With HSE, we obtain for tetragonal (P42/nmc) Hf0.5Zr0.5O2 co-doped with 12.5 at.% Al and 6.25 at.% W (cation basis) (stress-free, one quasi-random Hf13Zr13Al4W2O64 cell) (remark: not checked against measurements; the tetragonal cell is distorted, and is tetragonal only on average) a smallest pseudocubic lattice constant of 5.027 angstrom, an intermediate pseudocubic lattice parameter of 5.045 angstrom and a longest pseudocubic lattice parameter of 5.234 angstrom.

Calculations on antipolar orthorhombic (Pbca) HfO2 (clamped to the polar phase's (001) plane at +2% biaxial strain, in its own lowest orientation) with DFT-LDA (remark: not checked against measurements) yield a smallest pseudocubic lattice constant of 4.870 angstrom, an intermediate pseudocubic lattice parameter of 5.077 angstrom and a longest pseudocubic lattice parameter of 5.286 angstrom.

Calculations on polar orthorhombic (Pca21) Hf0.5Zr0.5O2 with Sc on 6.25% of the cation sites and compensating vacancies on 1.56% of the O sites (clamped to the polar phase's (001) plane at +2% biaxial strain, in its own lowest orientation, one quasi-random Hf15Zr15Sc2O63 cell) with r²SCAN+rVV10 (remark: not checked against measurements) yield a smallest pseudocubic lattice constant of 4.981 angstrom, an intermediate pseudocubic lattice parameter of 5.141 angstrom and a longest pseudocubic lattice parameter of 5.346 angstrom.

With GGA-PBEsol, we obtain for antipolar orthorhombic Hf0.5Zr0.5O2 (Pbca) with 6.25 cat.% Y, 3.12 cat.% Ge and charge-compensating oxygen vacancies (1.56% of O sites) (stress-free, one quasi-random Zr15Hf14Y2GeO63 cell) (remark: not checked against measurements) a smallest pseudocubic lattice constant of 5.029 angstrom, an intermediate pseudocubic lattice parameter of 5.061 angstrom and a longest pseudocubic lattice parameter of 5.239 angstrom.

Calculations on monoclinic (P21/c) Hf0.5Zr0.5O2 with Al on 6.25% of the cation sites and compensating vacancies on 1.56% of the O sites (clamped to the polar phase's (111) plane at +1% biaxial strain, in its own lowest orientation, one quasi-random Hf15Zr15Al2O63 cell) with GGA-PBEsol (remark: not checked against measurements; the monoclinic phase is strongly distorted) yield a smallest pseudocubic lattice constant of 5.046 angstrom, an intermediate pseudocubic lattice parameter of 5.172 angstrom and a longest pseudocubic lattice parameter of 5.371 angstrom.

Calculations on charge-compensated Sc-doped HfO2, space group Pbcn (No. 60), 6.25% cation-site doping, 1.56% of O sites vacant (clamped to the polar phase's (001) plane at -3% biaxial strain, in its own lowest orientation, one quasi-random Hf30Sc2O63 cell) with GGA-PBEsol (remark: not checked against measurements) yield a smallest pseudocubic lattice constant of 4.867 angstrom, an intermediate pseudocubic lattice parameter of 5.064 angstrom and a longest pseudocubic lattice parameter of 5.784 angstrom.

Calculations on tetragonal Hf0.5Zr0.5O2 (P42/nmc) whose cation sites are 3.12% Y and 3.12% Sc and whose O sites are 1.56% vacant for charge compensation (stress-free, one quasi-random Hf15Zr15YScO63 cell) with HSE (remark: not checked against measurements) yield a smallest pseudocubic lattice constant of 5.075 angstrom, an intermediate pseudocubic lattice parameter of 5.076 angstrom and a longest pseudocubic lattice parameter of 5.178 angstrom.

Calculations on O-deficient, In-doped monoclinic HfO2 (P21/c), 6.25% of cation sites holding In and 1.56% of O sites empty for charge neutrality (clamped to the polar phase's (111) plane at +2% biaxial strain, in its own lowest orientation, one quasi-random Hf30In2O63 cell) with r²SCAN+rVV10 (remark: not checked against measurements) yield a smallest pseudocubic lattice constant of 4.945 angstrom, an intermediate pseudocubic lattice parameter of 5.111 angstrom and a longest pseudocubic lattice parameter of 5.298 angstrom.